Compound; Space group; Functional; Energy of formation [eV/atom]
MgMn6Sn6; P6/mmm; DFT (r2SCAN); 0.0
Si3O4F4; I-42d, #122; DFT (r2SCAN); -3.2
aluminium orthoborate; Pbca, #61; DFT (r2SCAN); -2.9
Zr8Mo4O15(O2)(PO4)8; P1; r²SCAN+U; -2.8